## Ni4AuCuSn2 (space group R-3m)
PET-OMat-S (machine-learned potential) results
volume: 14.1 Å³ per atom